Simulation summary

According to HISS, a hydrogen–tin defect pair (H_i–Sn_Zn) in wurtzite ZnO [P6_3mc] (spin magnetic moments of 0 and 1 μB in charge states +3 and +2, respectively, metastable in charge state +3) (remark: one charge is never the lowest (negative U); the pair isn't bound at some charges; such values missed their lab check) has a relaxation energy in charge state +3, from the equilibrium geometry of charge state +2 of 2.36 eV.
According to r²SCAN, a hydrogen–vacancy defect pair (H_i–Vac_N) in beta-Si3N4 [P6_3/m] (3-coordinate N site, mean N–Si bond length 1.73 Å, spin-only moments 0 μB (charge 0) and 1 μB (charge -1), charge -1 in a higher-lying local minimum) (remark: one charge is never the lowest (negative U); such values missed their lab check) has a relaxation energy in charge state 0, from the equilibrium geometry of charge state -1 of 0.83 eV, a HR factor, q = 0, starting at the q = -1 geometry of 16, an effective phonon energy ħΩ in charge state 0, along the 0/-1 configuration coordinate of 43 meV, a relaxation energy in charge state -1, from the equilibrium geometry of charge state 0 of 0.74 eV, a HR factor, q = -1, starting at the q = 0 geometry of 15 and an effective phonon energy ħΩ in charge state -1, along the 0/-1 configuration coordinate of 41 meV.
At the DD-r²SCAN level, a titanium vacancy defect (Vac_Ti) in anatase (TiO2) (spin magnetic moments of 2 and 1 μB in charge states 0 and -1, respectively, metastable in charge state 0) (remark: one charge is never the lowest (negative U); such values missed their lab check) shows a relaxation energy in charge state -1, from the equilibrium geometry of charge state 0 of 2.07 eV.
At the DD-r²SCAN level, Cu on Al's site in alpha-Al2O3 [R-3c] (net spin 2 μB at charge 0 and 1 μB at charge -1) (remark: such values missed their lab check) shows a relaxation energy in charge state 0, from the equilibrium geometry of charge state -1 of 1.25 eV, a HR factor, q = 0, starting at the q = -1 geometry of 18, an effective phonon energy ħΩ in charge state 0, along the 0/-1 configuration coordinate of 59 meV, a relaxation energy in charge state -1, from the equilibrium geometry of charge state 0 of 1.33 eV, a HR factor, q = -1, starting at the q = 0 geometry of 20 and an effective phonon energy ħΩ in charge state -1, along the 0/-1 configuration coordinate of 58 meV.
According to HSE06, a scandium–oxygen defect pair (Sc_Si–O_C) in 4H-SiC [P6_3mc] (hk configuration, C(h) and Si(k) sites, total magnetic moment 1 μ_B for q = 0 and 0 μ_B for q = -1) (remark: such values missed their lab check) has a relaxation energy in charge state 0, from the equilibrium geometry of charge state -1 of 0.66 eV, a HR factor, q = 0, starting at the q = -1 geometry of 16, an effective phonon energy ħΩ in charge state 0, along the 0/-1 configuration coordinate of 38 meV, a relaxation energy in charge state -1, from the equilibrium geometry of charge state 0 of 0.54 eV, a HR factor, q = -1, starting at the q = 0 geometry of 11 and an effective phonon energy ħΩ in charge state -1, along the 0/-1 configuration coordinate of 45 meV.
At the HISS level, Ge on Al's site next to a vacancy of N in wurtzite AlN [P63mc] (net spin 0 μB at charge 0 and 1 μB at charge -1, in a metastable form at charge 0) (remark: one charge is never the lowest (negative U); such values missed their lab check) shows a relaxation energy in charge state 0, from the equilibrium geometry of charge state -1 of 0.85 eV, a HR factor, q = 0, starting at the q = -1 geometry of 16, an effective phonon energy ħΩ in charge state 0, along the 0/-1 configuration coordinate of 47 meV, a relaxation energy in charge state -1, from the equilibrium geometry of charge state 0 of 0.84 eV, a HR factor, q = -1, starting at the q = 0 geometry of 15 and an effective phonon energy ħΩ in charge state -1, along the 0/-1 configuration coordinate of 48 meV.
At the DD-r²SCAN level, a fluorine–arsenic defect pair (F_i–As_Si) in diamond cubic Si (spin-polarized, total moment 0 μB at charge state +2 and 1 μB at charge state +1) (remark: one charge is never the lowest (negative U); the pair isn't bound at some charges; such values missed their lab check) shows a relaxation energy in charge state +2, from the equilibrium geometry of charge state +1 of 0.23 eV, a HR factor, q = +2, starting at the q = +1 geometry of 8.2, an effective phonon energy ħΩ in charge state +2, along the +2/+1 configuration coordinate of 28 meV, a relaxation energy in charge state +1, from the equilibrium geometry of charge state +2 of 0.12 eV, a HR factor, q = +1, starting at the q = +2 geometry of 6.3 and an effective phonon energy ħΩ in charge state +1, along the +2/+1 configuration coordinate of 18 meV.
At the HISS level, a vacancy of P in zinc-blende GaP [F-43m] (net spin 0 μB at charge -1 and 1 μB at charge -2) (remark: one charge is never the lowest (negative U); such values missed their lab check) shows a relaxation energy in charge state -1, from the equilibrium geometry of charge state -2 of 0.31 eV, a HR factor, q = -1, starting at the q = -2 geometry of 20, an effective phonon energy ħΩ in charge state -1, along the -1/-2 configuration coordinate of 15 meV, a relaxation energy in charge state -2, from the equilibrium geometry of charge state -1 of 0.26 eV, a HR factor, q = -2, starting at the q = -1 geometry of 18 and an effective phonon energy ħΩ in charge state -2, along the -1/-2 configuration coordinate of 14 meV.
At the r²SCAN+rVV10 with HSE06 band edges level, tantalum substituting for germanium (Ta_Ge) in alpha-GeSe [Pnma] (remark: unreliable, as a larger cell changes the relaxation energy greatly) shows a relaxation energy for electron capture in charge state +1 of 0.53 eV.
At the HSE06 level, potassium substituting for gallium (K_Ga) in monoclinic Ga2O3 (at the Ga site with 6 O neighbors (average distance 2.00 Å), spin moment 0 μB in the 0 charge state and 1 μB in the -1 charge state) (remark: a lower electronic state was found; one charge is never the lowest (negative U); such values missed their lab check) shows a relaxation energy in charge state 0, from the equilibrium geometry of charge state -1 of 2.57 eV, a HR factor, q = 0, starting at the q = -1 geometry of 34, an effective phonon energy ħΩ in charge state 0, along the 0/-1 configuration coordinate of 75 meV and an effective phonon energy ħΩ in charge state -1, along the 0/-1 configuration coordinate of 33 meV.
At the r²SCAN level, a vacancy–zinc defect pair (Vac_In–Zn_In) in bixbyite In2O3 (6-fold O-coordinated In site (mean distance 2.18 Å) and 6-fold O-coordinated In site (mean distance 2.19 Å), total magnetic moment 0 μB for q = -2 and 1 μB for q = -3, metastable configuration for q = -2) (remark: one charge is never the lowest (negative U); a lower electronic state was found; the pair isn't bound at some charges; from an extrapolated curve; such values missed their lab check) shows a relaxation energy in charge state -3, from the equilibrium geometry of charge state -2 of 3.51 eV.
At the r²SCAN level, F on O's site in Si2N2O [Cmc21] (net spin 0 μB at charge +1 and 1 μB at charge 0) (remark: one charge is never the lowest (negative U); from an extrapolated curve; such values missed their lab check) shows a relaxation energy in charge state 0, from the equilibrium geometry of charge state +1 of 3.13 eV.